First-principles data

bare In0.5Ga0.5As(110), surface Ga atom (bonded to 3 As, and to O of the adsorbate; 0.6 Å below the adsorbate-free surface's top heavy atom) beside intact adsorbed RuO4, coverage 0.69 per nm²
functional: r2SCAN+rVV10
remark: the alloy is an ordered stand-in; a bond of the surface opens
shortest bond length Ga-As: 2.44 Å
longest bond length Ga-As: 2.54 Å
bond length Ga-O (to the adsorbate): 1.96 Å

otherwise H-covered AlN(0001)-2×2 with N adatoms, reaction SiH3* + H* → SiH4(g) (recombinative desorption) at an adatom and the nearest rest atom (N-SiH3 and Al-H), 1.00 nm² cell
functional: r2SCAN+rVV10
remark: this method missed its lab check on barriers
activation barrier: 2.93 eV
reverse barrier (from the adsorbed products): 0.06 eV
overall barrier (largest rise from any state to a later one, desorption included): 3.46 eV

aqueous ligand-exchange step [TaO(OH)4(H2O)]⁻ + C2H5NO2 = [TaO(C2H4NO2)(OH)3]⁻ + 2 H2O, ligand, in any protonation state: acetohydroxamate
functional: ωB97M-V/SMD//B3LYP-D4 with no outer waters
remark: not checked against measurements, and ωB97M-V/SMD's mean absolute error on binding constants is 9.3 log units
log10 of the equilibrium constant at 25 °C: 8.4
standard Gibbs energy of reaction at 25 °C: -47.7 kJ/mol

germanium (100) surface (2×1) whose dimers each carry one hydrogen atom and one SH group, with all the groups on the same side of the row, C atom (in C2H5Zn; bonded to 2 H, C and Zn) of the adsorbed product of the step S-H* + ZnEt2 → S-ZnEt* + C2H6, adsorbed at an areal density of 0.78/nm²
functional: HSE06 ΔSCF on r2SCAN+rVV10 geometries
remark: its lab check passed, but had no case like this; the product may have lower forms
core-level C 1s binding energy (from the vacuum level of the adsorbate-free surface, calibrated to one measured line): 288.39 eV

amorphous phase of In-Ga-Zn-O with 5:1:3 cation stoichiometry, In atom (bonded to 5 O; 3.53 Å from the defect) at an O vacancy (charge +2; the missing O was bonded to 3 In and 1 Zn; nearest metals Zn at 2.2 Å, In at 2.4 Å, In at 2.5 Å, In at 2.6 Å and In at 3.0 Å)
functional: r2SCAN
remark: such values missed their lab check, which had only other elements; a learned potential made the glass
quadrupole coupling C_Q of ¹¹⁵In: 156 MHz
field-gradient asymmetry η: 0.04

amorphous InGaO_x (In/Ga = 1/1), Ga atom (bonded to 5 O; to 4 O without the defect; 3.98 Å from the defect) at an O vacancy (charge +2; the missing O was bonded to 1 In and 2 Ga; nearest metals Ga at 1.7 Å, Ga at 1.8 Å, In at 2.1 Å, Ga at 2.9 Å and Ga at 3.2 Å)
functional: r2SCAN
remark: such values missed their lab check; a learned potential made the glass; includes a lasting rearrangement of the glass; the sign means little, as η is near 1
quadrupole coupling C_Q of ⁷¹Ga: 12.0 MHz
field-gradient asymmetry η: 0.94

gallium mononitride (GaN), manganese–fluorine complex (Mn_Ga–F_N), charge +2, spin 2, about Cs symmetry, nucleus: Ga with 4 N at 1.93 to 1.98 Å, 3.13 Å from the atom with the most spin, mean of 2 alike
functional: HSE06
remark: the isotropic part lacks core polarization
isotropic ⁶⁹Ga hyperfine coupling a: 9.20 MHz
axial ⁶⁹Ga hyperfine coupling b (A∥ = a + 2b): 0.66 MHz

Ag diffusion along the coincidence interface of Cu(111) with N-terminated wurtzite AlN(000-1), matched at 13:9 surface cells, rotated by 13.9°, AlN strained by -2.2% and -2.2%
functional: PBEsol
remark: the same calculation in r2SCAN missed its lab check; an idealized interface; the cell's two interfaces act on each other across the thin layer
migration barrier of the pair of substitutional Ag and a vacancy on Cu sites (along [-101]): 1.31 eV
migration barrier of the pair of substitutional Ag and a vacancy on Cu sites (along [1-21]): 1.31 eV
migration barrier of the Ag interstitial or interstitialcy (along [-101]): 0.91 eV
migration barrier of the Ag interstitial or interstitialcy (along [1-21]): 0.91 eV

α-Al2O3 in R-3c, Nb on Al's site, net spin 0 μB at charge +2 and 1 μB at charge +1
functional: HSE06
remark: such values missed their lab check
emission width at 0 K (electron capture at charge +2): 0.75 eV
emission width at 0 K (hole capture at charge +1): 0.74 eV

gas-phase dissociative ionization e⁻ + TaCl4(OMe) → TaCl3(OMe)⁺ + Cl + 2 e⁻
functional: CCSD(T)//ωB97X-D3(BJ)
remark: not checked against measurements
thermochemical threshold energy at 0 K: 10.30 eV

pristine (110) facet of rutile-phase SnO2, etch step *OH + *OH → *O + H2O(g) (H2O forming from OH and a neighbouring OH; once the site has reacted with 2 HF), simulation box with 1.29 nm² in-plane area
functional: RPBE//r2SCAN+rVV10
remark: not checked against measurements; other bonds change too; sensitive to the slab's thickness; the initial surface may have a lower form
reaction energy (to the separated products, at the best site found): 1.34 eV

BCl3/diamond(100)-2×1 (bare, symmetric dimers), associative (non-dissociative) adsorption at 0.99 nm⁻²
functional: HSE06-D3//r2SCAN+rVV10
remark: the same calculation in r2SCAN+rVV10 missed its lab check; at best metastable, as a reacted form is lower in r2SCAN+rVV10
adsorption energy (negative if bound): -0.41 eV

dissociation of adsorbed CCHCHCHCHC into adsorbed CCHCHCHCC and H on Pt(111)
functional: harmonic transition-state theory on rev-vdW-DF2
remark: this method missed its lab check on barriers
log10 of the forward rate constant in s⁻¹ (200 °C): 1.4
log10 of the forward rate constant in s⁻¹ (300 °C): 3.4
log10 of the forward rate constant in s⁻¹ (400 °C): 4.9
log10 of the backward rate constant in s⁻¹ (300 °C, per site at unit coverages): 5.2

single F atom inserted into amorphous Hf41Si11N48, single model, ground-state site, neighbours Hf (2.08 Å), Hf (2.17 Å), N (2.58 Å), ZPE not included
functional: PBEsol on rescaled r2SCAN geometries
remark: not checked against measurements; a learned potential made the glass
solution energy at the most stable site (per atom, from F2 gas): -4.39 eV

amorphous phase of In-Ga-Zn-O with 2:3:1 cation stoichiometry, O atom (bonded to 2 In and 1 Ga; 2.99 Å from the defect) at an O vacancy (charge +2; the missing O was bonded to 1 In, 1 Ga and 1 Zn; nearest metals Zn at 1.7 Å, Ga at 1.9 Å, In at 2.3 Å, Ga at 3.5 Å and Ga at 3.8 Å)
functional: HSE06 on r2SCAN geometries
remark: such values missed their lab check; a learned potential made the glass
quadrupole coupling C_Q of ¹⁷O: 3.51 MHz

α-Ga2O3:Nb (R-3c) with Nb_Ga on 3.12% of Ga sites, 1.3×10²¹ cm⁻³, neutral dopants arranged periodically, fixed undoped r2SCAN cell, without spin-orbit interaction
functional: HSE06 on r2SCAN geometries
remark: this method missed its lab check; other states lie between the host-like edges
computed change in the band gap on doping (between the host-like band edges): 0.139 eV